mTASK predicts that Pt2ZnGe2 (P-3m1) has a calculated band gap of 0.00 eV.

r2SCAN+D3(BJ) gives ordered ZrS0.2Se1.8 (P3m1, no. 156) (-3% biaxial strain in the (0001) plane) a calculated band gap of 0.19 eV.

r2SCAN gives Cs2Ag2HfS4 (C222) a calculated band gap of 2.51 eV.

HSEsol+SOC gives Ca2PdAu3Al2 (P3m1, no. 156) a calculated band gap of 0.00 eV.

B3PW91 predicts that SnAsS3 (C2/m) has a calculated band gap of 2.12 eV.

HSE06 predicts that TaNb2WS8 (P-6m2) has a calculated band gap of 0.00 eV.

HSE06 predicts that Ca2Ti2O5 (P4/mmm, no. 123) has a calculated band gap of 0.00 eV.

r2SCAN0 gives chalcopyrite CuInTe2 (+1% biaxial strain in the (001) plane) a calculated band gap of 1.81 eV. Experimentally, CuInTe2 (chalcopyrite, I-42d) has a band gap of 0.94 eV (single crystal, 1.1e+17 carriers per cm³, 300 K, p-type, as-grown with slight In excess, optical absorption).

HSE12 gives CuWSe4 (P2/c) a calculated band gap of 0.00 eV.

HSE06 gives NaRuBiSbO6 (R3, no. 146) a calculated band gap of 0.00 eV.

HSE06 predicts that BeCd5S4Te2 (P3m1, no. 156) has a calculated band gap of 0.69 eV.

OFR2 predicts that Mg4Co8Al3Si (Pm-3m, no. 221) has a calculated band gap of 0.00 eV.

revM06 predicts that PbMg2As2O8 (R-3) has a calculated band gap of 7.21 eV.

r2SCAN gives InBi (P4/mmm, no. 123) (at 1 GPa) a calculated band gap of 0.00 eV.

DD-r2SCANH gives vacancy-ordered double perovskite Rb2SeBr6 (Fm-3m) a calculated band gap of 3.38 eV.

r2SCAN+SOC gives La6UO12 (R-3) a calculated band gap of 2.11 eV.

r2SCAN predicts that Ba2Y2Sn2O (I4/mmm, no. 139) (on the lattice of Ba2Y2Ge2O) has a calculated band gap of 0.00 eV.

HSE06 predicts that ordered Mg0.5Hg0.5Se (Cc, no. 9) has a calculated band gap of 1.52 eV.

BEEF-vdW gives InAlNSb (P3m1, no. 156) a calculated band gap of 0.00 eV.

SCAN predicts that MnPt6Zn (P4/mmm) has a calculated band gap of 0.00 eV.

TASK gives Pb4SnSe2Te3 (R3m, no. 160) a calculated band gap of 1.10 eV.

LDA predicts that AgNi2Sn4 (R-3m, no. 166) has a calculated band gap of 0.00 eV.

HSEsol predicts that Zr2PdAu3Al2 (P3m1, no. 156) has a calculated band gap of 0.00 eV.

SCAN+rVV10 predicts that Co5Ni3 (Cmmm, no. 65) (+2.25% uniaxial strain along [100]) has a calculated band gap of 0.00 eV.